Computed values

Crystal & System & Theory & Remark & A$_{iso}$(¹⁷O) [MHz] & ¹⁷O hyperfine tensor eigenvalue closest to zero [MHz] & Principal ¹⁷O hyperfine coupling constant of intermediate magnitude [MHz] & Oxygen-17 principal hyperfine parameter A of largest magnitude [MHz] \\
\hline
amorphous In-Ga oxide (In:Ga = 1:1) & O atom (neighbours Ga at 1.87 Å (which has 4 O), Ga at 1.97 Å (4 O), In at 2.29 Å (5 O), In at 2.54 Å (6 O); 3.96 Å from the defect) at an O vacancy holding one H (charge 0; as H on metal; the missing O was bonded to 3 In and 1 Ga; nearest metals Ga at 1.7 Å, In at 2.2 Å, In at 2.7 Å, In at 2.8 Å and Ga at 3.5 Å) & LAK on r²SCAN geometries & not checked against measurements; a learned potential made the glass; this form is never the stable one in HSE06 & -78.0 & -65.0 & -65.0 & -103 \\
amorphous mixed oxide of indium, gallium and zinc in the atomic proportions 10:1:1 & O atom (neighbours In at 2.10 Å (which has 4 O), In at 2.11 Å (6 O), In at 2.12 Å (5 O), Zn at 2.49 Å (5 O); 3.54 Å from the defect) at an O vacancy holding one H (charge 0; as H on metal; the missing O was bonded to 2 In and 1 Ga; nearest metals In at 2.1 Å, Ga at 2.2 Å, In at 2.4 Å, Zn at 3.8 Å and In at 3.9 Å) & HSE06 on r²SCAN geometries & not checked against measurements; a learned potential made the glass; it may ionize in a larger cell; this form is never the stable one in HSE06 & -48.6 & -36.0 & -36.4 & -73.3 \\
amorphous gallium-zinc oxide (1:5 Ga:Zn) & O atom (neighbours Ga at 1.81 Å (which has 4 O), Zn at 1.93 Å (3 O), Zn at 1.96 Å (4 O); 2.93 Å from the defect) at an O vacancy (charge +1; the missing O was bonded to 1 Ga and 3 Zn; nearest metals Ga at 1.7 Å, Zn at 2.0 Å, Zn at 2.6 Å, Zn at 2.8 Å and Ga at 3.2 Å) & LAK on r²SCAN geometries & not checked against measurements; a learned potential made the glass; this form is never the stable one in HSE06 & -24.2 & -16.4 & -16.8 & -39.4 \\
amorphous mixed oxide of indium, gallium and zinc in the atomic proportions 1:2:1 & O atom (neighbours Ga at 1.85 Å (which has 3 O), Ga at 1.91 Å (4 O), Ga at 2.04 Å (5 O); 2.05 Å from the defect) at an O vacancy with one H 2.0 Å away (charge 0; as H on metal; the missing O was bonded to 2 Ga and 1 Zn; the metals nearest to the vacant site are Ga at 1.6 Å, Zn at 2.1 Å, Ga at 2.3 Å, Ga at 3.1 Å and Zn at 3.1 Å) & r2SCAN meta-GGA & not checked against measurements; a learned potential made the glass; this form is never the stable one in HSE06 & -35.2 & -26.3 & -26.8 & -52.5 \\
amorphous mixed oxide of indium, gallium and zinc in the atomic proportions 2:1:2 & O atom (neighbours In at 2.12 Å (which has 5 O), In at 2.13 Å (5 O), In at 2.27 Å (4 O); 4.45 Å from the defect) at an O vacancy holding one H (charge 0; as H on metal; the missing O was bonded to 1 In and 3 Zn; nearest metals Zn at 1.8 Å, Zn at 2.3 Å, Zn at 2.3 Å, In at 3.1 Å and Zn at 3.6 Å) & LAK on r²SCAN geometries & not checked against measurements; a learned potential made the glass; this form is never the stable one in HSE06 & -66.8 & -54.4 & -54.5 & -91.4 \\
amorphous gallium-zinc oxide (1:1 Ga:Zn) & O atom (neighbours Ga at 1.84 Å (which has 3 O), Ga at 1.84 Å (4 O), Zn at 2.03 Å (4 O); 3.35 Å from the defect) at an O vacancy holding one H (charge 0; as H on metal; the missing O was bonded to 3 Ga; nearest metals Ga at 1.6 Å, Ga at 2.0 Å, Ga at 2.1 Å, Zn at 3.2 Å and Zn at 3.3 Å) & r2SCAN meta-GGA & not checked against measurements; a learned potential made the glass; it may ionize in a larger cell; this form is never the stable one in HSE06 & -69.8 & -57.9 & -58.2 & -93.1 \\
amorphous indium-zinc oxide (5:1 In:Zn) & O atom (neighbours Zn at 1.86 Å (which has 3 O), In at 2.07 Å (5 O), In at 2.13 Å (5 O); 2.74 Å from the defect) at interstitial H (charge 0; as H on metal; nearest metals Zn at 1.8 Å, In at 2.2 Å, In at 2.8 Å, In at 3.0 Å and Zn at 3.1 Å) & r2SCAN meta-GGA & a learned potential made the glass; the structure isn't a minimum in HSE06; this form is never the stable one in HSE06 & -8.2 & 0.8 & 1.2 & -26.7 \\
a-InGaZnO$_{4}$ (cooling rate 3 K/ps) & O atom (neighbours Zn at 1.90 Å (which has 4 O), Zn at 1.91 Å (4 O), In at 2.09 Å (4 O); 2.4 Å from the defect) at an O vacancy with one H 4.1 Å away (charge 0; as H on metal; the missing O was bonded to 1 In, 1 Ga and 1 Zn; the metals nearest to the vacant site are In at 2.2 Å, Zn at 2.3 Å, In at 2.5 Å, Zn at 2.5 Å and Zn at 3.2 Å) & HSE06 on r²SCAN geometries & not checked against measurements; a learned potential made the glass; the structure isn't a minimum in HSE06; it may ionize in a larger cell; this form is never the stable one in HSE06 & -54.3 & -47.0 & -47.4 & -68.4 \\
amorphous In-Ga-Zn oxide (In:Ga:Zn = 1:1:2) & O atom (neighbours Ga at 1.86 Å (which has 3 O), Zn at 1.96 Å (4 O), Zn at 2.09 Å (5 O), Zn at 2.10 Å (4 O); 3.26 Å from the defect) at an O vacancy with one H 3.4 Å away (charge 0; as H on metal; the missing O was bonded to 2 Ga and 1 Zn; the metals nearest to the vacant site are Ga at 1.3 Å, Ga at 2.0 Å, Zn at 2.6 Å, Zn at 3.1 Å and Zn at 3.4 Å) & r2SCAN meta-GGA & not checked against measurements; a learned potential made the glass; this form is never the stable one in HSE06 & -25.3 & -13.3 & -13.5 & -49.2 \\
amorphous mixed oxide of indium, gallium and zinc in the atomic proportions 1:3:6 & O atom (neighbours Zn at 1.83 Å (which has 2 O), Zn at 1.91 Å (4 O), Zn at 1.96 Å (4 O); 3.29 Å from the defect) at an O vacancy holding one H (charge 0; as H on metal; the missing O was bonded to 2 Ga and 2 Zn; nearest metals Zn at 2.0 Å, Zn at 2.1 Å, Ga at 2.1 Å, Ga at 2.3 Å and Zn at 3.1 Å) & HSE06 on r²SCAN geometries & not checked against measurements; a learned potential made the glass; this form is never the stable one in HSE06 & -23.2 & -12.5 & -12.9 & -44.3 \\
amorphous mixed oxide of indium, gallium and zinc in the atomic proportions 2:1:3 & O atom (neighbours Ga at 1.89 Å (which has 5 O), Zn at 2.01 Å (4 O), In at 2.20 Å (5 O), In at 2.21 Å (5 O); 2.87 Å from the defect) at an O vacancy with one H 2.9 Å away (charge 0; as H on metal; the missing O was bonded to 3 In; the metals nearest to the vacant site are In at 2.1 Å, In at 2.5 Å, In at 2.6 Å, Ga at 2.7 Å and Ga at 3.1 Å) & HSE06 on r²SCAN geometries & not checked against measurements; a learned potential made the glass; the structure isn't a minimum in HSE06; it may ionize in a larger cell; this form is never the stable one in HSE06 & -65.0 & -53.7 & -53.8 & -87.4 \\
amorphous In-Ga-Zn oxide (In:Ga:Zn = 2:3:1) & O atom (neighbours Ga at 1.87 Å (which has 4 O), Ga at 1.91 Å (3 O), In at 2.24 Å (6 O); 5.46 Å from the defect) at an O vacancy holding one H (charge 0; as H on metal; the missing O was bonded to 1 In, 2 Ga and 1 Zn; nearest metals Ga at 1.8 Å, Ga at 2.2 Å, In at 2.4 Å, Zn at 2.9 Å and Ga at 3.6 Å) & LAK on r²SCAN geometries & not checked against measurements; a learned potential made the glass; it may ionize in a larger cell; this form is never the stable one in HSE06 & -85.0 & -77.0 & -77.0 & -101 \\